First-principles data

molecular O2 interstitial defect in amorphous GaZnO (Ga/Zn = 5/1) by r²SCAN (remark: a learned potential made the glass; not checked against measurements; it may sooner change its charge at most sites; a lower hop is often missed; one hop doesn't show how mobile it is) => standard deviation over sites beside voids of the lowest single-hop barrier (charge 0, O2 moves to another place) 0.86 eV
interstitial N2 molecule in amorphous In-Ga-Zn oxide (In:Ga:Zn = 2:1:3) by HSE (remark: a learned potential made the glass; not checked against measurements; a lower hop is often missed; one hop doesn't show how mobile it is) => standard deviation over sites beside voids of the lowest single-hop barrier (charge 0, N2 moves to another place) 0.58 eV
an interstitial O2 molecule in amorphous Ga-Zn oxide (Ga:Zn = 2:1) by HISS (remark: a learned potential made the glass; not checked against measurements; it may sooner change its charge at most sites; a lower hop is often missed; one hop doesn't show how mobile it is) => standard deviation over sites beside voids of the lowest single-hop barrier (charge 0, O2 moves to another place) 1.14 eV